First-principles data

| crystal | space group | theory | remark | highest polar longitudinal frequency [cm-1] |
|---|---|---|---|---|
| monoclinic iron chromium sulfide FeCr2S4 | No. 12 | r2SCAN+U and PBEsol+U | - | 383 |
| Zr3O3N2 | Cmcm | r²SCAN | - | 782 |
| tetragonal LiReO2F4 | No. 113 | r2SCAN and r2SCAN+rVV10 | has imaginary modes | 1064 |
| monoclinic Na4MgGe2Se6 | No. 5 | r²SCAN | - | 323 |
| orthorhombic CrTa2O5N | No. 31 | r2SCAN+U and HSE06 | - | 872 |
| monoclinic Li2In2GeSe6 | No. 9 | r2SCAN and r2SCAN+rVV10 | - | 331 |
| AgTi2(PO4)3 | R-3c | r²SCAN | - | 1242 |
| 3R-WSe2 | R3m | r2SCAN and r2SCAN+rVV10 | - | 309 |
| orthorhombic LiH2AsO4 | No. 33 | r²SCAN | - | 2884 |
| monoclinic barium lanthanum silver sulfide Ba2LaAg5S6 | No. 12 | r²SCAN | - | 326 |
| CdSb2 | I4122 | r2SCAN and r2SCAN+rVV10 | - | 169 |
| huntite-type GdFe3(BO3)4 | - | r2SCAN+U and HSE06 | - | 1426 |
| trigonal calcium magnesium copper antimonide Ca3Mg2Cu2Sb4 | No. 164 | r2SCAN and r2SCAN+rVV10 | - | 266 |
| monoclinic barium aluminum fluoride Ba2AlF7 | No. 15 | r²SCAN | - | 756 |
| rhombohedral AgAsF6 | No. 148 | r²SCAN | - | 728 |
| monoclinic barium strontium calcium telluride Ba3Sr2CaTe6 | No. 12 | r2SCAN and r2SCAN+rVV10 | - | 178 |
| AgCdInS3 | Cm | r2SCAN and r2SCAN+rVV10 | - | 356 |
| trigonal Pr2O2Se | No. 164 | r²SCAN | - | 527 |
| orthorhombic potassium sodium tin fluoride KNaSnF6 | No. 33 | r²SCAN | - | 603 |
| orthorhombic cobalt platinum oxide CoPt3O6 | No. 65 | r2SCAN+U and PBEsol+U | - | 734 |
| Sn2SeS3 | Pm | r2SCAN and r2SCAN+rVV10 | - | 343 |
| cubic zirconium platinum germanide ZrPtGe | No. 216 | r²SCAN | - | 225 |
| orthorhombic calcium bismuth oxide Ca4Bi6O13 | No. 38 | r²SCAN | - | 714 |
| CdI2-type HfS2 | - | r2SCAN and r2SCAN+rVV10 | - | 329 |